Simulation summary

Crystal & Case & Method & Remark & Filled Kohn-Sham level of H relative to the conduction band minimum (charge -1) [eV] \\
\hline
a-In-Mg-O (In:Mg = 5:1) containing an H_i defect & mean over 4 sites with 3 In around the site & HSE06 & a learned potential made the glass; probably too shallow; leaves out levels buried in the valence band & -1.78 \\
a-In-Si-O (In:Si = 5:1) containing an H_i defect & mean over sites & HSE06 (relaxed in HSE06) & a learned potential made the glass; probably too shallow; leaves out levels buried in the valence band, so may be too shallow & -2.06 \\
H_i in a-SnO2 & mean over sites & HISS & a learned potential made the glass; leaves out levels buried in the valence band, so may be too shallow & -2.33 \\
a-In-Si-O (In:Si = 14:1) containing an H_i defect & mean over sites & HSE06 (relaxed in HSE06) & a learned potential made the glass; probably too shallow; leaves out levels buried in the valence band, so may be too shallow & -1.57 \\